First-principles data

crystal  space group  system  theory  remark  result
Al(CH3)2Cl* dissociation to Al(CH3)2* and Cl* on the Al/Ir-terminated IrAl(110) surface at a preadsorbed CH3 coverage of 7.8 nm⁻²  -  A = 1.02 nm²  rev-vdW-DF2  this method missed its lab check on clean surfaces' barriers; the surface itself rearranges; the layer rearranges into a higher form than its reference, and a lower one may exist  activation barrier relative to the adsorbed reactant 2.43 eV; transition-state energy relative to the gas-phase reactant 1.84 eV
gas-phase CH3OH activation by Ru(CH2CHCH2)2 through oxidative addition to yield RuH(CH2CHCH2)2(CH3O)  -  -  ωB97M-V//ωB97X-D3(BJ)  -  Eckart tunnelling factor κ at 100 °C for the highest TS 1.8; Eckart tunnelling factor κ at 200 °C for the highest TS 1.4; Eckart tunnelling factor κ at 300 °C for the highest TS 1.3; Eckart tunnelling factor κ at 400 °C for the highest TS 1.2
amorphous Si3N4 with 4.3 F and 4.3 NH per nm²  -  etch step (*N)2SiF2 + Cl(g) → (*N)SiClF2 + *N• (Cl• breaking the Si-N back bond, from the Si side; once the site has reacted with 1 HF), starting geometry around one Si atom: Si-F bonds of 1.58 and 1.58 Å, Si-N bonds of 1.73 and 1.74 Å, in a cell of 1.16 nm²  RPBE//r²SCAN+rVV10  not checked against measurements; its edge-sharing tetrahedra may be unusually reactive; one patch of a glass that a learned potential made; one site of one small amorphous model; the product is barely a minimum; the surface is metastable, as it has a lower form; without the halogen atom's spin-orbit coupling  energy change from the separated reactants to the product 0.27 eV
TaN (tantalum mononitride)  P-62m  Li diffusing by the vacancy mechanism, occupying the Ta lattice site, associated with a missing Ta atom  DFT-r2SCAN  not checked against measurements; may not be converged with the cell's size; a structure wasn't relaxed in its final electronic state  binding energy of the solute–vacancy pair (positive values mean binding) -0.57 eV
AlN (aluminum nitride)  -  Ga_Al-V_N, net spin moment: 1 μB for charge 0, 0 μB for charge -1, metastable defect configuration for charge 0  DD-r²SCAN  a lower electronic state was found; such barriers missed their lab check, and real ones can be far lower  classical barrier for electron capture at charge state 0 (configuration-coordinate diagram) 0.18 eV; electron capture barrier from Marcus theory (initial charge state 0) 0.15 eV
ZrSi2 (zirconium disilicide)  Cmcm  C49 (axes c < a < b), relaxed uniaxial tension in the [001] direction  DFT-r2SCAN  past the first instability in r2SCAN  ρv² of the slowest elastic wave at 10% elongation 45.7 GPa; ρv² of the slowest elastic wave at 15% elongation 27.6 GPa; ρv² of the slowest elastic wave at 22.5% elongation -84.0 GPa
SiO2 on Si0.5Ge0.5(001) with the in-plane lattice parameter of the Si0.5Ge0.5 fixed to that of Si  -  Si dangling bond (backed by two Si and one Ge, a model of the Pb1 centre) near the interface, 1.0 Å into the Si0.5Ge0.5 from interface 1, total charge -1, reaction: Si-H → bare Si + H in a nearby bond  HSE06 + transition-state theory with a kT/h prefactor  one path at one site in one model; the bonds that change differ from those named; this method missed its lab check  base-10 logarithm of the reverse rate constant (s⁻¹) including zero-point energy at 125 °C 10.3; base-10 logarithm of the reverse rate constant (s⁻¹) including zero-point energy at 400 °C 11.6
Ni2Si  Pnma  Mn migration by the vacancy mechanism, on Ni's site, paired with a vacancy of Ni, axes b < a < c, rich limits set by the pure elements or spontaneous vacancies, ignoring other compounds  RPBE on r²SCAN geometries  the same calculation in r2SCAN missed its lab check; diffusion in real samples may be far faster  E_a for diffusion, equilibrium c_v, Ni-rich 2.28 eV; E_a for diffusion, equilibrium c_v, Si-rich 1.51 eV